r2SCAN+rVV10 run on ZrSn2S4Se2 [C2/m] finished: ΔEf = -0.93 eV per atom
TASK run on orthorhombic YCuO₃ [Pnma], (100) face, d_slab = 12.4 Å finished: calculated VBM–CBM gap = 0.51 eV